Calculated properties

- TaNbMoRh [P4mm, tetragonal]: r²SCAN ab-plane ρ × λ 9.098 10⁻¹⁶ Ω m², c-axis resistivity scaling figure of merit (ρ<sub>0λ</sub>) 10.43 10⁻¹⁶ Ω m²
- NbAl7 [P2/m]: r²SCAN mass per unit volume 3.616 g/cm³, mean NN distance 2.767 Å, lattice parameter a 4.921 Å, cell length b 2.884 Å, cell parameter along the c axis 9.224 Å, cell angle beta (conventional cell) 98.74 °
- FePtNi [I4mm, tetragonal], +0.8% biaxial strain parallel to (110): PBEsol average DOS within approximately ±0.2 eV of the Fermi level 0.783 states/eV per atom, Fermi velocity averaged over the Fermi surface 4.122 10⁵ m/s, spin polarization near the Fermi level -45.61 %, maximum local spin moment 2.809 μB, strain energy 1.306 meV/atom, mean in-plane stress σ<sub>∥</sub> (positive = tensile) 2.100 GPa
- ZrMn2O6 [P-31m]: r²SCAN (remark: not the ground state) mean atomic volume 10.3 Å³/atom
- MgZnSi<sub>2</sub>Sb<sub>2</sub>P<sub>2</sub> [C2, monoclinic]: HSE06 E<sub>f</sub> -0.19 eV per atom
- TiNbMoCu [F-43m, cubic], biaxially strained by +1% in the (001) plane, cell otherwise fixed: PBEsol (remark: without LO-TO splitting) ω<sub>max</sub>(Γ) 231 cm-1
- Hf2VPt [Fm-3m]: rMS-RPBEl mean atomic volume 17.6 Å³/atom
- Ba2Sr2CuPdO4Se2 [I-4m2]: MACE-MPA-0 (machine-learned potential) Hill-averaged shear modulus G<sub>H</sub> 26.04 GPa, polycrystalline Young's modulus (Hill) 67.26 GPa, Γ-point frequency of the computational cell's topmost phonon branch 510.0 cm-1, ν<sub>H</sub> 0.291, v<sub>L</sub> (polycrystal) 3.900 km s⁻¹, isotropic aggregate V<sub>S</sub> 2.117 km s⁻¹
- HgMg3S2Te2 [R3m]: r2SCAN+rVV10 hole effective mass m<sub>h</sub>* harmonically averaged over directions 0.266 m_e
- Cu<sub>2</sub>Al<sub>3</sub> [P-3m1, trigonal]: HSE12s average DOS within approximately ±0.2 eV of the Fermi level 0.200 states/eV per atom
- tetragonal ordered K0.5Rb1.5PtH2 [#115], -2.4% [100] uniaxial strain, lateral dimensions fixed: r²SCAN mean NN distance 2.117 Å, minimum first-shell coordination distance d<sub>min</sub> of H 1.655 Å, maximum distance from H to its first-shell neighbors 1.656 Å
- Hf<sub>4</sub>TeS [Amm2, orthorhombic]: SG4 calculated band gap 0.00 eV
- Sn3SiO8 [P3]: MACE-MPA-0+D3(BJ) (machine-learned potential) (remark: doubtful: the cell and its end members may not have kept one structure) energy of mixing ΔE<sub>mix</sub> (reference states: SiO<sub>2</sub> and SnO<sub>2</sub>, both in space group P6322) 14.06 meV/atom
- TeSeO6 [R-3], 1 + 1 superlattice: r²SCAN electron effective mass 0.49 m_e
- MgHgO<sub>2</sub> [R-3m, rhombohedral], ε_[1-100] = +1%, uniaxial: MACE-MPA-0 (machine-learned potential) strain energy 0.489 meV/atom, uniaxial stress (+ tensile, − compressive) 1.124 GPa
- Zn3SSe2 [Cc]: PBEsol E<sub>f</sub> -0.72 eV per atom
- MoV<sub>2</sub>N [C2/m, monoclinic]: HSE06 (remark: doubtful: it includes the strain energy of another functional's geometry) E<sub>f</sub> -0.66 eV per atom
- Ti2Zr2BiSb [Cmcm]: r²SCAN average nearest-neighbor distance around Sb (CN = 9) 2.969 Å
- Cs2ZnF4 [I4/mmm]: PBEsol electron effective mass 0.45 m_e
- HfPd [Cmcm, orthorhombic]: HSE06 mean atomic volume 18.5 Å³/atom
- Nb<sub>2</sub>WMo<sub>2</sub> [I4/mmm, tetragonal]: HSE06 calculated band gap 0.00 eV
- MgZn<sub>4</sub>SSe<sub>4</sub> [R3m, rhombohedral]: r²SCAN lowest optical-branch frequency at the BZ center (negative for an imaginary mode) 35.37 cm-1, mean electronic dielectric constant ε<sub>∞</sub> 5.742, isotropically averaged refractive index n(λ → ∞) 2.396, refractive index difference n<sub>e</sub> − n<sub>o</sub> -0.029
- BeZn<sub>3</sub>S<sub>4</sub> [P-43m, cubic], +1.6% [001] uniaxial strain, lateral dimensions fixed: LDA lowest optical-branch frequency at the BZ center (negative for an imaginary mode) 97.08 cm-1, mean electronic dielectric constant ε<sub>∞</sub> 5.980, isotropically averaged refractive index n(λ → ∞) 2.445, refractive index difference n<sub>e</sub> − n<sub>o</sub> 0.013
- MgTiAuPd [F-43m, cubic]: PBEsol Debye temperature derived from elastic moduli 285.3 K
- Hg<sub>3</sub>SSe<sub>2</sub> [Cc, monoclinic]: BEEF-vdW calculated band gap 0.00 eV
- copper selenophosphate [P-43m, cubic]: PBEsol E<sub>f</sub> -0.11 eV per atom
- Y<sub>2</sub>ScInN<sub>4</sub> [Cmmm, orthorhombic]: SCAN electron effective mass 0.31 m_e
- LaAgGa2Al [Imm2]: r²SCAN E<sub>f</sub> -0.54 eV per atom
- HfZrZn2 [P4mm]: PBEsol bulk modulus B<sub>0</sub> 107 GPa
- Pb<sub>2</sub>HfSnO<sub>6</sub> [Imm2, orthorhombic]: r²SCAN electron effective mass 0.39 m_e
- SrHg [Pm-3m]: PBEsol bulk modulus B<sub>0</sub> 34 GPa
- CdHgSTe [Pmm2], +1.6% biaxial strain in the (001) plane, other dimensions held: r²SCAN strain energy 4.984 meV/atom, mean in-plane stress σ<sub>∥</sub> (positive = tensile) 1.591 GPa